compound  space group  system  functional  remark  result
K$_{2}$ZrF$_{6}$ (potassium fluorozirconate)  C2/c  bromine at the fluorine position (5-fold site), substituted fraction x = 1/24  DFT-r2SCAN  -  theoretical maximum gap around the Fermi energy 4.821 eV; theoretical E$_{gap}$ (HOMO-LUMO) 4.821 eV
Y$_{3}$PdIn$_{2}$Al$_{3}$ (10-10)  P-62m  thickness t = 6.2 Å  DFT-HSE06  doubtful: it includes the strain energy of another functional's geometry  surface energy γ 1.29 J/m²